DFT results

We ran HSE06 on r2SCAN geometries on an O atom (bonded to 1 In, 1 Ga and 2 Zn; 3.36 Å from the defect) at an O vacancy (charge +2; the missing O was bonded to 2 In and 1 Zn; nearest metals Zn at 2.0 Å, In at 2.5 Å, In at 2.6 Å, Zn at 2.8 Å and Zn at 3.0 Å) in InGaZnO4 quenched into the amorphous state at 270 K ps⁻¹ (remark: such values missed their lab check; a learned potential made the glass; includes a lasting rearrangement of the glass) and found that its ¹⁷O C_Q is 5.06 MHz.
When an O atom (bonded to 2 In and 1 Ga; to 2 In, 1 Ga and 1 Zn without the defect; 2.26 Å from the defect) at an O vacancy holding two H (charge +2; as one H on metal and a hydroxyl; the missing O was bonded to 2 In, 1 Ga and 1 Zn; nearest metals Zn at 1.9 Å, In at 2.2 Å, Ga at 2.4 Å, In at 2.6 Å and Zn at 3.2 Å) in amorphous In-Ga-Zn oxide (In:Ga:Zn = 2:1:2) is calculated with r2SCAN (remark: such values missed their lab check; a learned potential made the glass), the ¹⁷O C_Q is 4.82 MHz and the asymmetry η_Q of the quadrupole coupling tensor is 0.48.